Calculated properties

Formula; Space group; Theory; Result
K2Cu2TiTe4; C222; r²SCAN+SOC; r²SCAN bandgap including SOC 0.95 eV
Sr8V6O19; C2; r²SCAN+U; electron effective mass 7.80 m_0
Ho3CuSiS7; P63; DFT (r2SCAN); "avg. Bader charge (Ho) 1.98 e; avg. Bader charge (Cu) 0.38 e; avg. Bader charge (Si) 2.71 e; avg. Bader charge (S) -1.29 e"
Nd5Ir2; C2/c; DFT (r2SCAN); volume per atom 29 Å³ per atom
Pa4H15; I-43d; DFT (r2SCAN); "plasma frequency 0.59 eV; RMS Fermi velocity 0.77 ×10⁵ m/s; product of resistivity and mean free path 128 ×10⁻¹⁶ Ω m²; transport spin polarization 100 %"
Ba3Ta2O8; R-3m; DFT (r2SCAN); "shear modulus μ 27.7 GPa; Young's modulus E 74.0 GPa; transverse contraction ratio 0.34; theoretical density 6.59 g/cc; bulk modulus (K) 70.5 GPa; Ranganathan–Ostoja-Starzewski anisotropy index 0.66"
Li5RuO6; C2/m; hybrid DFT (HSE06); theoretical band gap 0.9 eV
La5CO4; Immm; DFT (r2SCAN); "spectral extent of optical hyperbolicity 0.00 eV; average imaginary part of the interband relative permittivity (800–2500 nm) 8.5"